Calculated properties

Within DFT-r2SCAN, an O atom (bonded to 2 In and 1 Ga; 3.84 Å from the defect) at interstitial H (charge -1; as H on metal; nearest metals Ga at 1.6 Å, Zn at 3.0 Å, In at 3.0 Å, Zn at 3.1 Å and Ga at 3.2 Å) in a-InGaZnO₄ model prepared by cooling at 270 K/ps (remark: not checked against measurements; a learned potential made the glass; usually not the lowest form at this charge; includes a lasting rearrangement of the glass; without the cell's charged background, about 0.2 eV higher per unit of positive charge; with the core hole its sign may differ) is found to have an O 1s binding energy shift in the initial-state approximation, relative to the O mean in the pristine film of -0.05 eV and an initial-state O 1s core-level shift (CLS) from the same atom's binding energy in the pristine structure of 0.06 eV.